KClF₆ (No. 148) was studied in HSE, where its computed lowest direct band-gap energy E_dir equals 4.655 eV.
Within TASK, MgIn₂Se₄ (No. 121) is found to have a computed lowest direct band-gap energy E_dir of 2.368 eV.